DFT results

## tetragonal AgInSe2(101) contacted by fcc Pt(111)
r2SCAN+rVV10 with HSE06 band edges results
remark: this method failed a lab check: a barrier's change between two metals on one substrate
electron barrier: 0.103 eV
hole barrier: 0.780 eV

## PtSi contact to AlGaAs2(110)
r2SCAN with HSE06 band edges results
remark: this method failed a lab check: a barrier's change between two contacts on one III–V crystal; this method failed a lab check: a barrier's change between two nitrides or other such compounds on Si or Ge
electron barrier: 0.981 eV
hole barrier: 0.758 eV

## tetragonal AlInAs2(100) [zincblende (110)] contacted by hexagonal Ti(0001)
r2SCAN+rVV10 with HSE06 band edges results
remark: this method failed a lab check: a barrier's change between two metals on one substrate
electron barrier: 0.715 eV
hole barrier: 0.683 eV

## rhombohedral NaYS2(10-14) contacted by fcc Co(100)
r2SCAN+rVV10 with HSE06 band edges results
remark: this method failed a lab check: a barrier's change between two metals on one substrate
electron barrier: 0.729 eV
hole barrier: 2.45 eV

## tetragonal ZrO2(001) contacted by tetragonal Fe2B(001)
r2SCAN+rVV10 with HSE06 band edges results
remark: this method failed a lab check: a barrier's change between two metals on one substrate
electron barrier: 1.36 eV
hole barrier: 4.34 eV

## Pt(111) deposited on HfO2(001) (baddeleyite structure)
r2SCAN+rVV10 with HSE06 band edges results
electron barrier: 2.38 eV
observed: Pt on HfO2: Schottky barrier for electrons = 3.3 eV (film, from band gap minus valence band offset, XPS)

## Sc contact to GaAs(001)
r2SCAN with HSE06 band edges results
remark: this method failed a lab check: a barrier's change between two contacts on one III–V crystal; this method failed a lab check: a barrier's change between two nitrides or other such compounds on Si or Ge
electron barrier: -0.00828 eV
hole barrier: 1.23 eV
observed: Sc on GaAs: Schottky barrier for electrons = 0.71 eV (film, 1e+16 carriers per cm³, MOCVD-grown GaAs, metal deposited in UHV, I-V)

## Ag(111) deposited on BaO-terminated BaZrO3(001) (cubic perovskite structure)
r2SCAN+rVV10 with HSE06 band edges results
electron barrier: 2.53 eV

## tetragonal CdZnTe2(100) [zincblende (110)] contacted by marcasite-type CuSe2(101), lattice match 4
r2SCAN+rVV10 with HSE06 band edges results
remark: this method failed a lab check: a barrier's change between two metals on one substrate
electron barrier: 1.14 eV
hole barrier: 0.392 eV

## β-ThCl4(001) contacted by NaCl-type HoAs(100)
r2SCAN+rVV10 with HSE06 band edges results
remark: this method failed a lab check: a barrier's change between two metals on one substrate; 4f levels left out
electron barrier: 1.02 eV
hole barrier: 4.06 eV

## Fm-3m TiN(100) on P-43m Cu3VS4(110)
r2SCAN+rVV10 with HSE06 band edges results
remark: this method failed a lab check: a barrier's change between two metals on one substrate
electron barrier: 0.557 eV
hole barrier: 1.45 eV

## cubic RbHgF3(100) contacted by cubic ErSb(100), lattice match 4
r2SCAN+rVV10 with HSE06 band edges results
remark: this method failed a lab check: a barrier's change between two metals on one substrate; 4f levels left out
electron barrier: -0.0779 eV
hole barrier: 2.30 eV

## I4/mcm Ta2Ni(110) on P63mc CdS(0001)A
r2SCAN+rVV10 with HSE06 band edges results
remark: this method failed a lab check: a barrier's change between two metals on one substrate
electron barrier: -0.0331 eV
hole barrier: 2.22 eV

## β-SiB3(110) contacted by cubic NiMnSb(110)
r2SCAN+rVV10 with HSE06 band edges results
remark: this method failed a lab check: a barrier's change between two metals on one substrate
electron barrier: 1.02 eV
hole barrier: 1.17 eV

## γ-Bi2MoO6(100) contacted by fcc Pd(100)
r2SCAN+rVV10 with HSE06 band edges results
remark: this method failed a lab check: a barrier's change between two metals on one substrate
electron barrier: 0.591 eV
hole barrier: 2.45 eV

## tetragonal InGaSb2(100) [zincblende (110)] contacted by hexagonal Pd2Si(10-10)
r2SCAN+rVV10 with HSE06 band edges results
remark: this method failed a lab check: a barrier's change between two metals on one substrate
electron barrier: -0.108 eV
hole barrier: 0.221 eV